Simulation summary

According to scalar-relativistic MP2, an isolated system of one neutral manganese atom and one neutral germanium atom (lowest state found, E(AB) − E(A) − E(B)) (remark: not checked against measurements; less sure, as one determinant describes the pair poorly) has an interaction energy at a separation of 1.1 Å of 62.65 eV and an interaction energy at a separation of 1.4 Å of 17.26 eV.
According to scalar-relativistic Hartree-Fock, an isolated system of one neutral bromine atom and one neutral tellurium atom (lowest state found, E(AB) − E(A) − E(B)) (remark: not checked against measurements) has an interaction energy at a separation of 0.3 Å of 10728.8 eV, an interaction energy at a separation of 0.35 Å of 7321.0 eV, an interaction energy at a separation of 0.4 Å of 5125.4 eV, an interaction energy at a separation of 0.45 Å of 3617.3 eV, an interaction energy at a separation of 0.5 Å of 2639.4 eV and an interaction energy at a separation of 0.6 Å of 1514.8 eV.